DFT results

- KGe6 in Cmcm: HSE average DOS within approximately ±0.4 eV of the Fermi level 0.275 states/eV per atom
- La₄FeCuCo₂Ge₈ in Cm, at 5 GPa: HSE average DOS within approximately ±0.4 eV of the Fermi level 0.296 states/eV per atom